First-principles data

At the r2SCAN+rVV10//rev-vdW-DF2 level, Ti(CH3)Cl3 on the silicon-terminated (021) surface of C49-phase TiSi2 (lattice parameters a < c < b) (remark: the same calculation in rev-vdW-DF2 missed its lab check on binding energies) shows a ΔG of adsorption at 200 °C and a pressure of 10 Pa, harmonic adsorbate model of 0.75 eV, a ΔG of adsorption at 300 °C and a pressure of 10 Pa, harmonic adsorbate model of 0.99 eV and a ΔG of adsorption at 400 °C and a pressure of 10 Pa, harmonic adsorbate model of 1.22 eV.